HSE06 run on InAlP2 (P-4m2), Mo on Al's site finished: most positive stable charge = 1 e, q_min (lowest stable charge state) = -1 e
DD-RSH-CAM run on rhombohedral BaTiO3 (No. 160), cobalt interstitial (remark: a lower state may be missing; the carriers may be the host's own; a charge may not be stable; a further charge may be stable; this method missed its lab check) finished: most positive stable charge = 5 e
HSE06 run on Ga3AlP4 (No. 215), manganese interstitial, an ordered alloy (remark: a lower state may be missing; this method missed its lab check) finished: most positive stable charge = 2 e, q_min (lowest stable charge state) = 0.00 e
HSE06 run on alpha-quartz GeO2, cerium at the germanium position (remark: the carriers may be the host's own; a charge may not be stable; not checked against measurements) finished: most positive stable charge = 2 e
HSE06 run on ScAl7N8 (No. 8), platinum at the scandium position, an ordered alloy (remark: a charge may not be stable; the carriers may be the host's own) finished: most positive stable charge = 3 e
DD-RSH-CAM run on GaAl3P4 (No. 215), zirconium at the gallium position, an ordered alloy (remark: a further charge may be stable; this method missed its lab check) finished: most positive stable charge = 1 e, q_min (lowest stable charge state) = 0.00 e
HSE06 run on InAl3P4 (No. 215), hydrogen interstitial, an ordered alloy (remark: a lower state may be missing) finished: most positive stable charge = 1 e, q_min (lowest stable charge state) = -1 e
HSE06 run on zincblende CdS, vanadium at the cadmium position (remark: this method missed its lab check) finished: most positive stable charge = 1 e, q_min (lowest stable charge state) = 0.00 e
r2SCAN+rVV10 with HSE06 band edges run on GaAlSb2 (No. 115), tungsten interstitial, an ordered alloy (remark: a lower state may be missing; a charge may not be stable) finished: most positive stable charge = 2 e
r2SCAN with HSE06 band edges run on ZrSiO4 (I41/amd), interstitial Pt (remark: a further charge may be stable; a lower state may be missing) finished: most positive stable charge = 4 e
HSE06 run on monoclinic HfO2 (P21/c), As on O's site, on the 4e site with 3 Hf + 1 O neighbours at a mean 2.19 Å (remark: a further charge may be stable; not checked against measurements) finished: most positive stable charge = 7 e
HSE06 run on Ge4Se3S (No. 2), niobium at the germanium position, an ordered alloy, on the 2i site with 1 S + 2 Se neighbours at a mean 2.53 Å (remark: a charge may not be stable) finished: most positive stable charge = 2 e
DD-RSH-CAM run on Si2CN4 (No. 41), zinc at the carbon position (remark: the carriers may be the host's own; a charge may not be stable) finished: most positive stable charge = 3 e
r2SCAN with HSE06 band edges run on zinc-blende ZnS (F-43m), Ta on Zn's site finished: most positive stable charge = 3 e, q_min (lowest stable charge state) = 0.00 e
r2SCAN with HSE06 band edges run on luzonite-type Ga3AlAs4, platinum at the aluminum position, an ordered alloy (remark: a charge may not be stable) finished: most positive stable charge = 2 e
DD-RSH-CAM run on rocksalt PbSe (No. 225), antimony at the lead position (remark: a further charge may be stable; this method missed its lab check) finished: most positive stable charge = 1 e, q_min (lowest stable charge state) = 0.00 e